When hexagonal Pt-Zn-Sn compound Pt2Zn3Sn2 in P63/mmc is calculated with DFT-HSE06, the DOS within ~0.4 eV of EF is 0.231 states/eV per atom.
When tetragonal Y-Zn-In compound YZnIn2 in P4/mmm is calculated with r2SCAN+SOC, the DOS within ~0.4 eV of EF is 0.337 states/eV per atom.
We ran optPBE-vdW on P substituting for N (site 3 of 3) in WMo4N5 in P-6m2 (1 in 20) and found that its DOS within ~0.4 eV of EF is 0.549 states/eV per atom.
When a bismuth-on-silver substitution in L12 Ag3In (1 in 24) is calculated with DFT-PBEsol (remark: doubtful), the DOS within ~0.4 eV of EF is 0.294 states/eV per atom.
When tetragonal BaPd2GeAs in I4/mmm is calculated with r2SCAN-L, the DOS within ~0.4 eV of EF is 0.446 states/eV per atom.
We ran MS0 on an arsenic-on-silicon substitution in cubic vanadium rhodium silicide (V6RhSi) in Pm-3 (1 in 4) and found that its DOS within ~0.4 eV of EF is 1.036 states/eV per atom.
We ran PBEsol+SOC on Cu substituting for Ru (site 3 of 4) in Ru4Co7Ni in P3m1 (25% Cu) and found that its DOS within ~0.4 eV of EF is 1.212 states/eV per atom, its total magnetization of the cell is 10.22 μ_B, its largest local spin magnetic moment μ_spin is 1.701 μ_B and its largest magnitude of the atomic orbital moment μL is 0.084 μ_B.
We ran HISS on a neutral nitrogen vacancy defect (next to 3 Al and 1 Ga) in trigonal Ga2AlN2P in P3m1 (24-atom cell) and found that its DOS within ~0.4 eV of EF is 0.126 states/eV per atom.
When a neutral Pt-on-Sn antisite in Sc2PtSn in P21/m (32-atom cell) is calculated with DFT-PBEsol, the DOS within ~0.4 eV of EF is 0.501 states/eV per atom.
When a neutral niobium vacancy defect (site 4 of 4) in tetragonal Nb-Mo compound Nb7Mo in P4/mmm (32-atom cell) is calculated with DFT-PBEsol, the DOS within ~0.4 eV of EF is 1.249 states/eV per atom.
When AgCu2GaS4 in Pmn21 is calculated with SG4, the DOS within ~0.4 eV of EF is 0.655 states/eV per atom.
We ran DFT-r2SCAN on tetragonal vanadium manganese silicide (V5MnSi2) in P-4m2 (remark: doubtful: the average over energy may be far from the value at the Fermi level itself, and can even change the other way) and found that its DOS within ~0.4 eV of EF is 0.779 states/eV per atom.
We ran optB88-vdW on a zinc-on-platinum substitution (6-fold site) in monoclinic La-Pt-Ga compound La3Pt4Ga4 in C2/m (1 in 12) and found that its DOS within ~0.4 eV of EF is 0.503 states/eV per atom.
We ran DFT-PBEsol on a neutral Mg vacancy (site 2 of 3) in Mg5Pd in P4/mmm (24-atom cell) and found that its DOS within ~0.4 eV of EF is 0.379 states/eV per atom.
We ran DFT-PBEsol on Zr2RuPt3Si4 in P-4m2 and found that its DOS within ~0.4 eV of EF is 0.341 states/eV per atom.
We ran DFT-r2SCAN on orthorhombic niobium cobalt ruthenium silicide (Nb3Co2RuSi3) in Amm2 and found that its DOS within ~0.4 eV of EF is 0.638 states/eV per atom, its spin polarisation of the electronic states near the Fermi level is -0.85 %, its largest local spin magnetic moment μ_spin is 0.644 μ_B and its mixing enthalpy with respect to P-62m NbRuSi and P-62m NbCoSi is -2.537 meV per atom.
When a neutral fluorine vacancy defect in rhombohedral strontium rhodium fluoride (SrRhF6) in R-3m (24-atom cell) is calculated with DFT-HSE06, the DOS within ~0.4 eV of EF is 0.030 states/eV per atom, the spin polarisation of the electronic states near the Fermi level is -43.33 %, the total magnetization of the cell is 2 μ_B and the largest local spin magnetic moment μ_spin is 0.681 μ_B.
When a zinc-on-platinum substitution in B20 PtAl (1 in 16) is calculated with DFT (LDA), the DOS within ~0.4 eV of EF is 0.136 states/eV per atom.
We ran DFT-PBEsol on HfPdSn in P63mc and found that its DOS within ~0.4 eV of EF is 0.262 states/eV per atom.
We ran DFT-r2SCAN on a neutral copper vacancy defect (site 2 of 7) in triclinic Pd-Cu compound Pd2Cu13 in P-1 (30-atom cell) and found that its DOS within ~0.4 eV of EF is 0.304 states/eV per atom.
We ran HSE12s on a neutral germanium-on-manganese antisite defect in tetragonal yttrium copper manganese germanide (YCuMnGe2) in I-4m2 (25-atom cell) and found that its DOS within ~0.4 eV of EF is 0.294 states/eV per atom, its spin polarisation of the electronic states near the Fermi level is -28.28 %, its total magnetization of the cell is 15.02 μ_B and its largest local spin magnetic moment μ_spin is 4.129 μ_B.
When Y2Ni2Te in P-6m2 is calculated with HISS, the DOS within ~0.4 eV of EF is 0.596 states/eV per atom.
We ran r2SCAN-L on tetragonal magnesium zirconium arsenide (MgZr2As2) in P4/mbm and found that its DOS within ~0.4 eV of EF is 0.499 states/eV per atom.
When an oxygen-on-fluorine substitution in cubic rubidium sodium mercury fluoride (Rb2NaHgF6) in Fm-3m (1 in 24) is calculated with DFT-r2SCAN (remark: doubtful: the cells may differ in a second way, such as a distortion that only some of them made, so their differences needn't come from the stated change), the DOS within ~0.4 eV of EF is 0.502 states/eV per atom.